Relaxed structures from a DFT study of these cases:
- a 2-atom Zn cluster on bare rutile TiO2(110)
- a single Zn adatom on bare rutile TiO2(110)
- a 3-atom Zn cluster on bare rutile TiO2(110)
- a 4-atom Zn cluster on bare rutile TiO2(110)
- a 5-atom Zn cluster on bare rutile TiO2(110)
- a 6-atom Zn cluster on bare rutile TiO2(110)

They can include metastable forms and reference structures, such as a clean host or a free molecule. Learned potentials proposed many of the starting structures, and made any amorphous part.

A slab (H12O78Ti36Zn3, net moment 1.2 μB), relaxed in r2SCAN+rVV10 with the first 54 atoms held:
129
Lattice="10.9719 0 0 3.3121 10.4601 0 0 0 28.6" pbc="T T F"
H 0.693 0.504 2
H 3.074 2.247 2
H 5.455 3.991 2
H 7.836 5.734 2
H 10.216 7.477 2
H 12.597 9.221 2
H 6.2 1.511 2.433
O 2.484 1.582 2.391
O 4.865 3.325 2.391
H 8.581 3.255 2.433
H 10.962 4.998 2.433
O 7.245 5.068 2.391
H 2.371 6.741 2.433
O 9.626 6.812 2.391
H 4.751 8.485 2.433
O 12.007 8.555 2.391
H 7.132 10.228 2.433
O 3.415 10.298 2.391
O 6.676 0.872 3.001
O 9.057 2.615 3.001
O 11.438 4.358 3.001
O 2.846 6.102 3.001
O 5.227 7.845 3.001
O 7.608 9.588 3.001
Ti 0 0 4.27
Ti 5.486 0 4.27
O 9.032 0.152 4.27
O 4.321 1.591 4.27
Ti 2.381 1.743 4.27
Ti 7.867 1.743 4.27
O 11.413 1.895 4.27
O 6.701 3.335 4.27
Ti 4.761 3.487 4.27
Ti 10.247 3.487 4.27
O 2.821 3.639 4.27
O 9.082 5.078 4.27
Ti 1.656 5.23 4.27
Ti 7.142 5.23 4.27
O 5.202 5.382 4.27
O 11.463 6.822 4.27
Ti 4.037 6.973 4.27
Ti 9.523 6.973 4.27
O 7.583 7.125 4.27
O 2.871 8.565 4.27
Ti 6.417 8.717 4.27
Ti 11.903 8.717 4.27
O 9.964 8.869 4.27
O 5.252 10.308 4.27
O 6.676 0.872 5.538
O 9.057 2.615 5.538
O 11.438 4.358 5.538
O 2.846 6.102 5.538
O 5.227 7.845 5.538
O 7.608 9.588 5.538
O 2.407 1.722 6.311
O 4.789 3.466 6.311
O 7.158 5.203 6.302
O 9.542 6.955 6.292
O 11.931 8.704 6.292
O 3.348 10.448 6.303
Ti 10.737 7.828 7.446
Ti 1.218 0.847 7.476
O 11.03 2.441 7.55
Ti 3.595 2.599 7.467
O 2.435 4.177 7.538
Ti 5.983 4.336 7.476
O 4.808 5.919 7.549
Ti 8.34 6.101 7.456
O 9.575 9.409 7.542
Ti 13.108 9.593 7.456
O 8.649 0.699 7.559
O 4.745 1.023 7.586
O 7.125 2.769 7.599
Ti 11.444 4.332 7.565
O 9.509 4.516 7.574
Ti 2.878 6.095 7.563
O 11.884 6.257 7.56
O 7.187 7.663 7.559
O 3.288 7.996 7.574
O 5.674 9.741 7.599
Ti 6.695 0.851 7.673
Ti 9.076 2.607 7.72
Ti 5.239 7.831 7.719
Ti 7.631 9.571 7.674
O 9.524 6.985 8.819
O 11.905 8.728 8.82
O 0.007 0.003 8.852
O 2.401 1.734 8.859
O 4.777 3.474 8.859
O 7.15 5.234 8.851
O 11.471 4.309 9.531
O 2.895 6.063 9.529
O 6.709 0.82 9.568
O 9.106 2.599 9.583
O 5.238 7.8 9.582
O 7.656 9.549 9.569
Ti 0.011 0.001 10.645
Ti 2.405 1.689 10.647
Ti 4.818 3.456 10.647
Ti 7.15 5.228 10.645
Ti 9.509 6.896 10.6
Ti 11.992 8.716 10.601
Ti 1.757 5.107 10.676
O 11.467 6.829 10.891
Ti 5.496 0.001 11.007
O 9.089 0.107 11.018
O 4.319 1.606 11.018
Ti 7.891 1.717 11.04
O 11.493 1.873 11.028
O 6.696 3.337 10.98
O 2.875 3.579 10.977
O 9.069 5.08 10.968
O 5.212 5.307 11.028
O 7.621 7.067 11.018
O 2.885 8.588 10.969
Ti 6.449 8.696 11.041
O 5.263 10.322 10.98
Ti 10.276 3.47 11.075
Ti 4.058 6.952 11.073
O 10.039 8.779 11.176
O 6.713 0.825 12.12
O 9.09 2.611 12.127
O 11.457 4.502 12.106
O 2.717 6.134 12.102
O 5.233 7.821 12.127
O 7.655 9.547 12.121
Zn 11.833 6.306 12.962
Zn 10.368 8.299 13.14
Zn 1.868 5.273 15.037

A slab (H12O78Ti36Zn3, net moment 0.6 μB), relaxed in r2SCAN+rVV10 with the first 54 atoms held:
129
Lattice="10.9719 0 0 3.3121 10.4601 0 0 0 28.6" pbc="T T F"
H 0.693 0.504 2
H 3.074 2.247 2
H 5.455 3.991 2
H 7.836 5.734 2
H 10.216 7.477 2
H 12.597 9.221 2
H 6.2 1.511 2.433
O 2.484 1.582 2.391
O 4.865 3.325 2.391
H 8.581 3.255 2.433
H 10.962 4.998 2.433
O 7.245 5.068 2.391
H 2.371 6.741 2.433
O 9.626 6.812 2.391
H 4.751 8.485 2.433
O 12.007 8.555 2.391
H 7.132 10.228 2.433
O 3.415 10.298 2.391
O 6.676 0.872 3.001
O 9.057 2.615 3.001
O 11.438 4.358 3.001
O 2.846 6.102 3.001
O 5.227 7.845 3.001
O 7.608 9.588 3.001
Ti 0 0 4.27
Ti 5.486 0 4.27
O 9.032 0.152 4.27
O 4.321 1.591 4.27
Ti 2.381 1.743 4.27
Ti 7.867 1.743 4.27
O 11.413 1.895 4.27
O 6.701 3.335 4.27
Ti 4.761 3.487 4.27
Ti 10.247 3.487 4.27
O 2.821 3.639 4.27
O 9.082 5.078 4.27
Ti 1.656 5.23 4.27
Ti 7.142 5.23 4.27
O 5.202 5.382 4.27
O 11.463 6.822 4.27
Ti 4.037 6.973 4.27
Ti 9.523 6.973 4.27
O 7.583 7.125 4.27
O 2.871 8.565 4.27
Ti 6.417 8.717 4.27
Ti 11.903 8.717 4.27
O 9.964 8.869 4.27
O 5.252 10.308 4.27
O 6.676 0.872 5.538
O 9.057 2.615 5.538
O 11.438 4.358 5.538
O 2.846 6.102 5.538
O 5.227 7.845 5.538
O 7.608 9.588 5.538
O 2.401 1.732 6.314
O 4.779 3.475 6.313
O 7.162 5.219 6.313
O 9.541 6.961 6.313
O 11.917 8.701 6.308
O 3.337 10.453 6.308
O 8.64 0.697 7.55
Ti 1.217 0.862 7.471
Ti 3.585 2.613 7.472
Ti 5.97 4.348 7.474
Ti 8.345 6.099 7.472
Ti 10.729 7.828 7.47
Ti 13.106 9.587 7.458
Ti 6.675 0.855 7.562
O 4.741 1.027 7.578
O 11.019 2.44 7.57
Ti 9.083 2.617 7.563
O 7.119 2.774 7.566
O 2.429 4.184 7.566
O 9.502 4.514 7.578
O 4.811 5.926 7.554
Ti 2.85 6.089 7.568
O 11.883 6.258 7.582
O 7.191 7.67 7.566
Ti 5.247 7.843 7.569
O 3.291 8.002 7.563
O 9.572 9.415 7.569
O 5.672 9.744 7.582
Ti 11.45 4.346 7.75
Ti 7.624 9.579 7.75
O 11.916 8.711 8.843
O 3.326 10.454 8.843
O 2.395 1.739 8.868
O 4.769 3.477 8.857
O 7.161 5.229 8.857
O 9.534 6.968 8.867
O 6.672 0.859 9.543
O 9.08 2.622 9.544
O 2.86 6.068 9.543
O 5.265 7.829 9.543
O 11.456 4.344 9.607
O 7.626 9.574 9.608
Ti 4.755 3.455 10.644
Ti 7.184 5.235 10.644
Ti 11.916 8.703 10.622
Ti 3.333 10.451 10.622
Ti 2.397 1.739 10.657
Ti 7.827 1.805 10.688
Ti 4.112 6.878 10.7
Ti 9.533 6.964 10.657
O 9.07 0.11 10.954
O 4.323 1.612 11.01
O 11.45 1.844 11.005
O 6.689 3.362 10.956
O 2.866 3.603 11.017
O 9.072 5.089 11.01
O 5.249 5.329 10.966
O 11.459 6.849 10.998
O 7.613 7.08 11.016
O 2.862 8.588 10.952
O 10.011 8.825 11.005
O 5.237 10.327 10.998
Ti 10.262 3.455 11.09
Ti 1.668 5.24 11.087
Ti 6.412 8.714 11.087
Ti 8.831 10.442 11.089
O 6.791 0.868 12.112
O 9.035 2.511 12.113
O 2.901 6.185 12.111
O 5.141 7.826 12.112
O 11.453 4.348 12.15
O 7.622 9.578 12.15
Zn 8.494 0.896 13.229
Zn 3.442 7.794 13.241
Zn 13.109 9.577 14.087

A slab (H12O78Ti36Zn3, net moment 0.5 μB), relaxed in PBEsol with the first 54 atoms held:
129
Lattice="10.9719 0 0 3.3121 10.4601 0 0 0 28.6" pbc="T T F"
H 0.693 0.504 2
H 3.074 2.247 2
H 5.455 3.991 2
H 7.836 5.734 2
H 10.216 7.477 2
H 12.597 9.221 2
H 6.2 1.511 2.433
O 2.484 1.582 2.391
O 4.865 3.325 2.391
H 8.581 3.255 2.433
H 10.962 4.998 2.433
O 7.245 5.068 2.391
H 2.371 6.741 2.433
O 9.626 6.812 2.391
H 4.751 8.485 2.433
O 12.007 8.555 2.391
H 7.132 10.228 2.433
O 3.415 10.298 2.391
O 6.676 0.872 3.001
O 9.057 2.615 3.001
O 11.438 4.358 3.001
O 2.846 6.102 3.001
O 5.227 7.845 3.001
O 7.608 9.588 3.001
Ti 0 0 4.27
Ti 5.486 0 4.27
O 9.032 0.152 4.27
O 4.321 1.591 4.27
Ti 2.381 1.743 4.27
Ti 7.867 1.743 4.27
O 11.413 1.895 4.27
O 6.701 3.335 4.27
Ti 4.761 3.487 4.27
Ti 10.247 3.487 4.27
O 2.821 3.639 4.27
O 9.082 5.078 4.27
Ti 1.656 5.23 4.27
Ti 7.142 5.23 4.27
O 5.202 5.382 4.27
O 11.463 6.822 4.27
Ti 4.037 6.973 4.27
Ti 9.523 6.973 4.27
O 7.583 7.125 4.27
O 2.871 8.565 4.27
Ti 6.417 8.717 4.27
Ti 11.903 8.717 4.27
O 9.964 8.869 4.27
O 5.252 10.308 4.27
O 6.676 0.872 5.538
O 9.057 2.615 5.538
O 11.438 4.358 5.538
O 2.846 6.102 5.538
O 5.227 7.845 5.538
O 7.608 9.588 5.538
O 2.402 1.732 6.317
O 4.78 3.473 6.317
O 7.164 5.218 6.317
O 9.542 6.96 6.317
O 11.918 8.7 6.312
O 3.338 10.452 6.312
O 8.641 0.697 7.549
Ti 1.213 0.866 7.472
Ti 3.59 2.606 7.474
Ti 5.97 4.35 7.475
Ti 8.351 6.092 7.474
Ti 10.728 7.833 7.472
Ti 13.112 9.58 7.459
Ti 6.679 0.854 7.563
O 4.743 1.027 7.578
O 11.02 2.439 7.569
Ti 9.081 2.613 7.562
O 7.121 2.772 7.565
O 2.43 4.185 7.566
O 9.502 4.512 7.578
O 4.812 5.925 7.553
Ti 2.849 6.084 7.563
O 11.885 6.257 7.583
O 7.19 7.67 7.566
Ti 5.251 7.843 7.562
O 3.292 8.001 7.564
O 9.573 9.415 7.569
O 5.672 9.742 7.582
Ti 11.453 4.346 7.75
Ti 7.623 9.576 7.75
O 11.918 8.71 8.845
O 3.327 10.454 8.845
O 2.396 1.738 8.867
O 4.771 3.477 8.858
O 7.162 5.228 8.858
O 9.535 6.966 8.867
O 6.675 0.859 9.545
O 9.08 2.62 9.544
O 2.862 6.066 9.545
O 5.266 7.827 9.544
O 11.455 4.343 9.605
O 7.626 9.573 9.605
Ti 4.755 3.458 10.644
Ti 7.184 5.237 10.644
Ti 11.916 8.702 10.624
Ti 3.334 10.452 10.624
Ti 2.4 1.732 10.656
Ti 7.827 1.812 10.692
Ti 4.115 6.881 10.692
Ti 9.539 6.961 10.656
O 9.075 0.106 10.965
O 4.324 1.614 11.012
O 11.454 1.845 11.007
O 6.689 3.364 10.966
O 2.868 3.602 11.018
O 9.071 5.09 11.012
O 5.25 5.329 10.973
O 11.457 6.847 10.999
O 7.615 7.078 11.018
O 2.865 8.586 10.959
O 10.011 8.822 11.006
O 5.241 10.33 10.999
Ti 10.266 3.456 11.085
Ti 1.677 5.238 11.085
Ti 6.418 8.71 11.084
Ti 8.836 10.444 11.085
O 6.792 0.865 12.11
O 9.04 2.511 12.109
O 11.455 4.348 12.143
O 2.896 6.184 12.11
O 5.145 7.83 12.109
O 7.625 9.578 12.143
Zn 8.496 0.897 13.227
Zn 3.441 7.8 13.225
Zn 13.111 9.579 14.08

A slab (H12O78Ti36Zn3, net moment 0.5 μB), relaxed in rev-vdW-DF2 with the first 54 atoms held:
129
Lattice="10.9719 0 0 3.3121 10.4601 0 0 0 28.6" pbc="T T F"
H 0.693 0.504 2
H 3.074 2.247 2
H 5.455 3.991 2
H 7.836 5.734 2
H 10.216 7.477 2
H 12.597 9.221 2
H 6.2 1.511 2.433
O 2.484 1.582 2.391
O 4.865 3.325 2.391
H 8.581 3.255 2.433
H 10.962 4.998 2.433
O 7.245 5.068 2.391
H 2.371 6.741 2.433
O 9.626 6.812 2.391
H 4.751 8.485 2.433
O 12.007 8.555 2.391
H 7.132 10.228 2.433
O 3.415 10.298 2.391
O 6.676 0.872 3.001
O 9.057 2.615 3.001
O 11.438 4.358 3.001
O 2.846 6.102 3.001
O 5.227 7.845 3.001
O 7.608 9.588 3.001
Ti 0 0 4.27
Ti 5.486 0 4.27
O 9.032 0.152 4.27
O 4.321 1.591 4.27
Ti 2.381 1.743 4.27
Ti 7.867 1.743 4.27
O 11.413 1.895 4.27
O 6.701 3.335 4.27
Ti 4.761 3.487 4.27
Ti 10.247 3.487 4.27
O 2.821 3.639 4.27
O 9.082 5.078 4.27
Ti 1.656 5.23 4.27
Ti 7.142 5.23 4.27
O 5.202 5.382 4.27
O 11.463 6.822 4.27
Ti 4.037 6.973 4.27
Ti 9.523 6.973 4.27
O 7.583 7.125 4.27
O 2.871 8.565 4.27
Ti 6.417 8.717 4.27
Ti 11.903 8.717 4.27
O 9.964 8.869 4.27
O 5.252 10.308 4.27
O 6.676 0.872 5.538
O 9.057 2.615 5.538
O 11.438 4.358 5.538
O 2.846 6.102 5.538
O 5.227 7.845 5.538
O 7.608 9.588 5.538
O 2.403 1.732 6.329
O 4.779 3.473 6.329
O 7.164 5.22 6.329
O 9.541 6.959 6.329
O 11.917 8.699 6.322
O 3.34 10.453 6.322
Ti 1.214 0.868 7.493
Ti 3.59 2.609 7.498
Ti 5.973 4.347 7.499
Ti 8.349 6.093 7.499
Ti 10.726 7.834 7.493
Ti 13.115 9.576 7.479
O 8.641 0.696 7.57
Ti 6.68 0.851 7.581
O 4.742 1.027 7.607
O 11.02 2.44 7.594
Ti 9.084 2.611 7.581
O 7.121 2.772 7.587
O 2.43 4.185 7.593
O 9.502 4.513 7.607
O 4.811 5.926 7.573
Ti 2.85 6.081 7.58
O 11.884 6.258 7.609
O 7.19 7.67 7.593
Ti 5.254 7.841 7.58
O 3.292 8.002 7.584
O 9.572 9.414 7.595
O 5.672 9.743 7.609
Ti 11.45 4.351 7.808
Ti 7.62 9.581 7.808
O 2.395 1.739 8.903
O 4.772 3.479 8.894
O 7.158 5.227 8.894
O 9.535 6.967 8.903
O 11.918 8.712 8.877
O 3.325 10.454 8.877
O 6.68 0.857 9.588
O 9.08 2.614 9.588
O 2.861 6.071 9.589
O 5.262 7.829 9.588
O 11.455 4.344 9.656
O 7.626 9.574 9.656
Ti 2.399 1.734 10.701
Ti 7.839 1.793 10.735
Ti 4.76 3.465 10.69
Ti 7.175 5.234 10.69
Ti 4.096 6.905 10.734
Ti 9.537 6.962 10.701
Ti 11.914 8.702 10.664
Ti 3.334 10.454 10.664
O 9.073 0.109 11.018
O 6.692 3.359 11.016
O 5.245 5.335 11.024
O 2.867 8.583 11.01
O 4.324 1.612 11.063
O 11.451 1.846 11.06
O 2.865 3.603 11.071
O 9.073 5.089 11.063
O 11.46 6.847 11.052
O 7.615 7.082 11.071
O 10.01 8.826 11.06
O 5.24 10.327 11.052
Ti 10.257 3.458 11.161
Ti 1.68 5.237 11.161
Ti 6.415 8.705 11.161
Ti 8.834 10.451 11.161
O 6.785 0.87 12.187
O 9.037 2.519 12.187
O 11.453 4.348 12.229
O 2.898 6.176 12.188
O 5.152 7.826 12.188
O 7.624 9.579 12.229
Zn 8.471 0.93 13.37
Zn 3.468 7.763 13.372
Zn 13.111 9.577 14.206

A slab (H12O78Ti36Zn3, net moment 0.8 μB), relaxed in PBEsol with the first 54 atoms held:
129
Lattice="10.9719 0 0 3.3121 10.4601 0 0 0 28.6" pbc="T T F"
H 0.693 0.504 2
H 3.074 2.247 2
H 5.455 3.991 2
H 7.836 5.734 2
H 10.216 7.477 2
H 12.597 9.221 2
H 6.2 1.511 2.433
O 2.484 1.582 2.391
O 4.865 3.325 2.391
H 8.581 3.255 2.433
H 10.962 4.998 2.433
O 7.245 5.068 2.391
H 2.371 6.741 2.433
O 9.626 6.812 2.391
H 4.751 8.485 2.433
O 12.007 8.555 2.391
H 7.132 10.228 2.433
O 3.415 10.298 2.391
O 6.676 0.872 3.001
O 9.057 2.615 3.001
O 11.438 4.358 3.001
O 2.846 6.102 3.001
O 5.227 7.845 3.001
O 7.608 9.588 3.001
Ti 0 0 4.27
Ti 5.486 0 4.27
O 9.032 0.152 4.27
O 4.321 1.591 4.27
Ti 2.381 1.743 4.27
Ti 7.867 1.743 4.27
O 11.413 1.895 4.27
O 6.701 3.335 4.27
Ti 4.761 3.487 4.27
Ti 10.247 3.487 4.27
O 2.821 3.639 4.27
O 9.082 5.078 4.27
Ti 1.656 5.23 4.27
Ti 7.142 5.23 4.27
O 5.202 5.382 4.27
O 11.463 6.822 4.27
Ti 4.037 6.973 4.27
Ti 9.523 6.973 4.27
O 7.583 7.125 4.27
O 2.871 8.565 4.27
Ti 6.417 8.717 4.27
Ti 11.903 8.717 4.27
O 9.964 8.869 4.27
O 5.252 10.308 4.27
O 6.676 0.872 5.538
O 9.057 2.615 5.538
O 11.438 4.358 5.538
O 2.846 6.102 5.538
O 5.227 7.845 5.538
O 7.608 9.588 5.538
O 2.406 1.724 6.317
O 4.787 3.468 6.317
O 7.158 5.206 6.312
O 9.54 6.956 6.303
O 11.931 8.708 6.303
O 3.346 10.449 6.312
Ti 10.738 7.829 7.443
Ti 1.222 0.854 7.476
O 11.03 2.443 7.55
Ti 3.593 2.603 7.47
O 2.435 4.178 7.541
Ti 5.976 4.336 7.476
O 4.806 5.92 7.55
Ti 8.332 6.106 7.458
O 9.576 9.409 7.544
Ti 13.107 9.602 7.458
O 8.65 0.7 7.562
O 4.745 1.024 7.586
O 7.123 2.77 7.597
Ti 11.441 4.334 7.552
O 9.51 4.52 7.574
Ti 2.878 6.098 7.552
O 11.882 6.261 7.562
O 7.187 7.663 7.563
O 3.285 7.997 7.573
O 5.674 9.743 7.598
Ti 6.693 0.852 7.668
Ti 9.073 2.613 7.714
Ti 5.233 7.836 7.716
Ti 7.631 9.574 7.667
O 9.524 6.985 8.835
O 11.906 8.729 8.835
O 0.009 0.005 8.86
O 2.404 1.731 8.862
O 4.78 3.47 8.862
O 7.149 5.232 8.86
O 11.472 4.304 9.533
O 2.9 6.062 9.534
O 6.708 0.82 9.572
O 9.107 2.603 9.581
O 5.232 7.799 9.583
O 7.66 9.552 9.572
Ti 0.018 0.011 10.643
Ti 2.41 1.686 10.647
Ti 4.821 3.451 10.647
Ti 7.14 5.226 10.643
Ti 9.514 6.899 10.603
Ti 11.991 8.713 10.603
Ti 1.765 5.098 10.656
O 11.467 6.829 10.904
Ti 5.496 0.004 11.012
O 9.089 0.102 11.017
O 4.32 1.606 11.027
Ti 7.893 1.718 11.033
O 11.491 1.865 11.027
O 6.705 3.346 10.984
O 2.879 3.575 10.973
O 9.074 5.091 10.969
O 5.221 5.308 11.027
O 7.627 7.066 11.013
O 2.875 8.586 10.968
Ti 6.452 8.698 11.029
O 5.254 10.319 10.982
Ti 10.276 3.471 11.066
Ti 4.057 6.952 11.073
O 10.048 8.768 11.216
O 6.714 0.839 12.116
O 9.095 2.61 12.122
O 11.46 4.486 12.102
O 2.725 6.126 12.104
O 5.237 7.822 12.118
O 7.643 9.554 12.114
Zn 11.887 6.253 12.975
Zn 10.441 8.24 13.182
Zn 12.422 5.132 15.165

A slab (H12O78Ti36Zn3, net moment 1 μB), relaxed in rev-vdW-DF2 with the first 54 atoms held:
129
Lattice="10.9719 0 0 3.3121 10.4601 0 0 0 28.6" pbc="T T F"
H 0.693 0.504 2
H 3.074 2.247 2
H 5.455 3.991 2
H 7.836 5.734 2
H 10.216 7.477 2
H 12.597 9.221 2
H 6.2 1.511 2.433
O 2.484 1.582 2.391
O 4.865 3.325 2.391
H 8.581 3.255 2.433
H 10.962 4.998 2.433
O 7.245 5.068 2.391
H 2.371 6.741 2.433
O 9.626 6.812 2.391
H 4.751 8.485 2.433
O 12.007 8.555 2.391
H 7.132 10.228 2.433
O 3.415 10.298 2.391
O 6.676 0.872 3.001
O 9.057 2.615 3.001
O 11.438 4.358 3.001
O 2.846 6.102 3.001
O 5.227 7.845 3.001
O 7.608 9.588 3.001
Ti 0 0 4.27
Ti 5.486 0 4.27
O 9.032 0.152 4.27
O 4.321 1.591 4.27
Ti 2.381 1.743 4.27
Ti 7.867 1.743 4.27
O 11.413 1.895 4.27
O 6.701 3.335 4.27
Ti 4.761 3.487 4.27
Ti 10.247 3.487 4.27
O 2.821 3.639 4.27
O 9.082 5.078 4.27
Ti 1.656 5.23 4.27
Ti 7.142 5.23 4.27
O 5.202 5.382 4.27
O 11.463 6.822 4.27
Ti 4.037 6.973 4.27
Ti 9.523 6.973 4.27
O 7.583 7.125 4.27
O 2.871 8.565 4.27
Ti 6.417 8.717 4.27
Ti 11.903 8.717 4.27
O 9.964 8.869 4.27
O 5.252 10.308 4.27
O 6.676 0.872 5.538
O 9.057 2.615 5.538
O 11.438 4.358 5.538
O 2.846 6.102 5.538
O 5.227 7.845 5.538
O 7.608 9.588 5.538
O 2.409 1.719 6.328
O 4.791 3.463 6.328
O 7.161 5.2 6.323
O 9.542 6.95 6.312
O 11.935 8.703 6.313
O 3.349 10.445 6.323
Ti 1.226 0.849 7.5
Ti 3.597 2.597 7.495
Ti 5.979 4.33 7.5
Ti 8.337 6.096 7.478
Ti 10.737 7.83 7.465
Ti 13.115 9.595 7.478
O 8.651 0.696 7.59
O 4.746 1.021 7.616
O 11.033 2.439 7.577
O 7.126 2.766 7.63
O 2.436 4.175 7.563
Ti 11.443 4.332 7.57
O 9.511 4.516 7.603
O 4.809 5.916 7.576
Ti 2.879 6.095 7.567
O 11.885 6.256 7.586
O 7.189 7.66 7.59
O 3.288 7.994 7.603
O 9.578 9.405 7.567
O 5.676 9.739 7.63
Ti 6.697 0.849 7.71
Ti 7.632 9.568 7.711
Ti 9.078 2.604 7.772
Ti 5.24 7.828 7.771
O 0.01 0.002 8.894
O 2.402 1.734 8.899
O 4.777 3.473 8.899
O 7.151 5.231 8.894
O 9.528 6.985 8.868
O 11.904 8.724 8.868
O 6.711 0.809 9.618
O 9.106 2.596 9.634
O 11.469 4.307 9.578
O 2.897 6.064 9.575
O 5.24 7.8 9.633
O 7.667 9.544 9.619
Ti 9.515 6.907 10.645
Ti 11.981 8.714 10.646
Ti 0.02 0.002 10.689
Ti 2.408 1.695 10.694
Ti 4.812 3.455 10.694
Ti 1.751 5.117 10.692
Ti 7.147 5.22 10.688
O 6.704 3.339 11.037
O 2.873 3.581 11.031
O 9.08 5.087 11.023
O 11.474 6.819 10.962
O 2.876 8.579 11.023
O 5.26 10.316 11.037
O 9.089 0.102 11.072
O 4.321 1.603 11.076
Ti 7.892 1.716 11.106
O 11.487 1.865 11.084
Ti 10.281 3.473 11.147
O 5.222 5.311 11.084
Ti 4.055 6.949 11.144
O 7.626 7.065 11.072
Ti 6.45 8.695 11.107
Ti 8.812 10.457 11.067
O 10.049 8.765 11.256
O 6.712 0.83 12.193
O 9.089 2.61 12.205
O 11.462 4.48 12.183
O 2.736 6.123 12.178
O 5.235 7.821 12.206
O 7.65 9.55 12.193
Zn 11.891 6.241 13.074
Zn 10.412 8.25 13.315
Zn 1.911 5.197 15.222

A slab (H12O78Ti36Zn4, net moment 0.5 μB), relaxed in r2SCAN+rVV10 with the first 54 atoms held:
130
Lattice="10.9719 0 0 3.3121 10.4601 0 0 0 28.6" pbc="T T F"
H 0.693 0.504 2
H 3.074 2.247 2
H 5.455 3.991 2
H 7.836 5.734 2
H 10.216 7.477 2
H 12.597 9.221 2
H 6.2 1.511 2.433
O 2.484 1.582 2.391
O 4.865 3.325 2.391
H 8.581 3.255 2.433
H 10.962 4.998 2.433
O 7.245 5.068 2.391
H 2.371 6.741 2.433
O 9.626 6.812 2.391
H 4.751 8.485 2.433
O 12.007 8.555 2.391
H 7.132 10.228 2.433
O 3.415 10.298 2.391
O 6.676 0.872 3.001
O 9.057 2.615 3.001
O 11.438 4.358 3.001
O 2.846 6.102 3.001
O 5.227 7.845 3.001
O 7.608 9.588 3.001
Ti 0 0 4.27
Ti 5.486 0 4.27
O 9.032 0.152 4.27
O 4.321 1.591 4.27
Ti 2.381 1.743 4.27
Ti 7.867 1.743 4.27
O 11.413 1.895 4.27
O 6.701 3.335 4.27
Ti 4.761 3.487 4.27
Ti 10.247 3.487 4.27
O 2.821 3.639 4.27
O 9.082 5.078 4.27
Ti 1.656 5.23 4.27
Ti 7.142 5.23 4.27
O 5.202 5.382 4.27
O 11.463 6.822 4.27
Ti 4.037 6.973 4.27
Ti 9.523 6.973 4.27
O 7.583 7.125 4.27
O 2.871 8.565 4.27
Ti 6.417 8.717 4.27
Ti 11.903 8.717 4.27
O 9.964 8.869 4.27
O 5.252 10.308 4.27
O 6.676 0.872 5.538
O 9.057 2.615 5.538
O 11.438 4.358 5.538
O 2.846 6.102 5.538
O 5.227 7.845 5.538
O 7.608 9.588 5.538
O 2.396 1.734 6.309
O 4.78 3.479 6.309
O 7.165 5.221 6.311
O 9.541 6.961 6.311
O 11.924 8.706 6.311
O 3.327 10.446 6.311
Ti 1.207 0.856 7.465
O 11.021 2.442 7.548
Ti 3.59 2.605 7.466
Ti 5.976 4.348 7.465
O 4.808 5.927 7.548
Ti 8.347 6.104 7.475
Ti 10.729 7.838 7.474
O 9.571 9.414 7.547
Ti 13.101 9.586 7.475
O 8.638 0.699 7.563
Ti 6.689 0.864 7.609
O 4.738 1.031 7.553
O 7.122 2.775 7.571
O 2.43 4.183 7.553
Ti 11.441 4.341 7.556
O 9.504 4.518 7.569
Ti 2.869 6.099 7.556
O 11.883 6.257 7.566
O 7.19 7.673 7.563
O 3.288 8 7.569
Ti 7.62 9.579 7.607
O 5.668 9.745 7.57
Ti 9.072 2.609 7.668
Ti 5.236 7.835 7.667
O 0.008 0.004 8.86
O 2.396 1.727 8.852
O 4.784 3.476 8.852
O 7.149 5.232 8.86
O 9.533 6.973 8.856
O 11.911 8.716 8.856
O 6.669 0.856 9.546
O 11.445 4.314 9.536
O 2.897 6.088 9.536
O 7.634 9.598 9.545
O 9.078 2.604 9.57
O 5.242 7.828 9.569
Ti 10.971 0.01 10.647
Ti 2.396 1.703 10.636
Ti 4.806 3.467 10.636
Ti 7.144 5.241 10.648
Ti 1.736 5.13 10.675
Ti 9.541 6.94 10.651
Ti 11.941 8.697 10.65
Ti 5.487 0.006 10.852
O 2.871 3.582 10.933
O 11.466 6.828 10.918
O 9.065 0.113 10.991
O 4.314 1.611 10.998
Ti 7.92 1.788 10.96
O 11.471 1.864 11.01
O 6.701 3.357 10.975
O 9.07 5.1 10.989
O 5.225 5.324 11.011
O 7.62 7.09 10.988
O 2.866 8.589 10.981
Ti 6.366 8.686 10.958
O 10.008 8.82 11.013
O 5.24 10.323 10.975
Ti 10.287 3.502 11.069
Ti 4.019 6.946 11.067
O 6.706 0.85 12.107
O 9.081 2.6 12.108
O 11.502 4.438 12.094
O 2.761 6.072 12.094
O 5.244 7.825 12.108
O 7.629 9.558 12.107
Zn 12.005 6.092 13.187
Zn 8.485 8.411 13.414
Zn 10.837 10.146 13.422
Zn 10.726 7.833 14.024
